Calculated properties

Q: What does ωB97M-V//ωB97X-D3(BJ) give for the gas-phase dissociation BCl2(OPh)⁻ → BCl(OPh) + Cl⁻ (remark: not checked against measurements)?
A: The energy of dissociation at 0 K is 1.67 eV.

Q: What does ωB97M-V//ωB97X-D3(BJ) give for the gas-phase H-loss channel [CH3CF3]⁺ → [CF3CH2]⁺ (isomerized) + H (parent molecule: 1,1,1-trifluoroethane) (remark: not checked against measurements)?
A: The energy of dissociation at 0 K is 1.11 eV.

Task: estimate the ωB97M-V//ωB97X-D3(BJ) result for the AsHBr + H⁺ dissociation channel of isolated AsH2Br⁺ (remark: not checked against measurements).
Answer: energy of dissociation at 0 K 6.72 eV

Task: estimate the ωB97M-V//ωB97X-D3(BJ) result for the gas-phase dissociation Zn(OtBu)2⁺ → Zn(OtBu) + OtBu⁺ (rearranged) (remark: not checked against measurements).
Answer: energy of dissociation at 0 K 0.61 eV

Q: What does ωB97M-V//ωB97X-D3(BJ) give for the gas-phase dissociation HfCl2(OMe)⁺ → HfCl2⁺ + OCH3 (remark: not checked against measurements)?
A: The energy of dissociation at 0 K is 5.63 eV.

Q: What does ωB97M-V//ωB97X-D3(BJ) give for the reaction YH⁻(g) → Y(g) + H⁻(g) (remark: not checked against measurements; an atom's spin-orbit lowering may be too small)?
A: The energy of dissociation at 0 K is 2.23 eV.

Q: What does ωB97M-V//ωB97X-D3(BJ) give for the gas-phase dissociation BF3(PMe3)⁺ (in loosely held pieces) → BF2(PMe3) + F⁺ (remark: not checked against measurements)?
A: The energy of dissociation at 0 K is 16.10 eV.

Task: estimate the ωB97M-V//ωB97X-D3(BJ) result for the CH2C(O)OH + H⁺ dissociation channel of isolated AcOH⁺ (parent molecule: acetic acid) (remark: not checked against measurements).
Answer: energy of dissociation at 0 K 7.19 eV

Q: What does ωB97M-V//ωB97X-D3(BJ) give for the gas-phase dissociation InBr3⁻ → InBr2⁻ + Br (remark: not checked against measurements)?
A: The energy of dissociation at 0 K is 2.23 eV.

Task: estimate the ωB97M-V//ωB97X-D3(BJ) result for the breakup of the free TeCl(SH)⁻ ion into separated TeCl and SH⁻ fragments (remark: not checked against measurements).
Answer: energy of dissociation at 0 K 1.91 eV

Q: What does ωB97M-V//ωB97X-D3(BJ) give for the gas-phase dissociation SbH2(OMe)⁺ → SbH(OMe) + H⁺ (remark: not checked against measurements)?
A: The energy of dissociation at 0 K is 7.16 eV.

Q: What does ωB97M-V//ωB97X-D3(BJ) give for the gas-phase dissociation Fe(OH)(Me-amd)⁺ → Fe(OH)⁺ + Me-amd (Me-amd: N,N'-dimethylacetamidinato) (remark: not checked against measurements)?
A: The energy of dissociation at 0 K is 4.37 eV.

Task: estimate the ωB97M-V//ωB97X-D3(BJ) result for anion dissociation (TeHBr⁻ → TeH⁻ + Br, gas phase) (remark: not checked against measurements).
Answer: energy of dissociation at 0 K 1.81 eV

Task: estimate the ωB97M-V//ωB97X-D3(BJ) result for removal of one neutral chlorine atom from WOCl3⁺ in vacuum to leave WOCl2⁺ (remark: not checked against measurements).
Answer: energy of dissociation at 0 K 4.37 eV

Q: What does ωB97M-V//ωB97X-D3(BJ) give for the gas-phase dissociation TiCl3(OEt)⁺ → TiCl2(OEt) + Cl⁺ (remark: not checked against measurements; the ion is at best metastable)?
A: The energy of dissociation at 0 K is 6.43 eV.

Q: What does ωB97M-V//ωB97X-D3(BJ) give for the breakup of the free WO(OH)2⁻ ion into separated WO(OH) and OH⁻ fragments (remark: not checked against measurements)?
A: The energy of dissociation at 0 K is 4.50 eV.